Simulation summary

monoclinic HfO2, substitutional sulfur impurity at the oxygen site (SO), charge state +1, total spin 1/2, O site with CN = 3 (avg. O–Hf 2.08 Å), point group ≈ C1; DFT-HSE06 (remark: this charge is never the stable one); total spin-up minus spin-down population of the Hf atoms: 0.02 electrons; total spin-up minus spin-down population of the O atoms: 0.43 electrons; total spin-up minus spin-down population of the S atoms: 0.55 electrons
zircon-type HfSiO4, oxygen vacancy defect (VO), Q = -3, S = 1/2, point group ~Cs; PBEsol on HSE06 geometries (remark: the state is in doubt); total spin-up minus spin-down population of the Hf atoms: 0.48 electrons; total spin-up minus spin-down population of the O atoms: 0.29 electrons; total spin-up minus spin-down population of the Si atoms: 0.22 electrons
HfZrO4 (space group Pc), vacancy of Hf, polar orthorhombic phase, Hf and Zr in alternate (001) planes, charge -3, spin 1/2, about C1 symmetry; DD-PBE0 on HSE06 geometries (remark: this charge is never the stable one); total spin-up minus spin-down population of the Hf atoms: -0.01 electrons; total spin-up minus spin-down population of the O atoms: 1.02 electrons; total spin-up minus spin-down population of the Zr atoms: 0.00 electrons